Simulation summary

formula; space group; method; heat of formation [eV atom⁻¹]
Ca₃Ag₂Au₉; Immm; DFT (r2SCAN); -0.50